First-principles data

With optB88-vdW on rev-vdW-DF2 geometries, we obtain for an ordered monolayer of the thiol C6HF5S (R-SH → RS* + ½ H2, R = pentafluorophenyl) on bare Al(111) (3.63 molecules per nm², 2 per cell) (remark: not checked against measurements; a thicker slab binds a little more weakly) a reaction energy per molecule (from the uncoated surface and the gas, negative if favourable) of -1.66 eV.
With rev-vdW-DF2, we obtain for an ordered monolayer of the phosphonic acid C11H23O3P (R-PO(OH)2 → RPO3H* + ½ H2, R = undec-10-enyl) on clean tantalum (110) surface (grafting density 5.21 molecules/nm², 2 per simulation cell) (remark: not checked against measurements) a reaction energy per molecule (from the uncoated surface and the gas, negative if favourable) of -3.63 eV, a reaction energy per area (from the uncoated surface and the gas, negative if favourable) of -19.0 eV/nm² and a work function of the uncoated surface of 5.02 eV.
Calculations on an ordered monolayer of the sulfonic acid C6H6O3S (R-SO3H → RSO3* + ½ H2, R = phenyl) on pristine RuAl(110) (grafting density 3.99 molecules/nm², 2 per simulation cell) with optB88-vdW on rev-vdW-DF2 geometries (remark: not checked against measurements; r2SCAN+rVV10's magnetism here may be an artefact) yield a reaction energy per molecule (from the uncoated surface and the gas, negative if favourable) of -2.22 eV.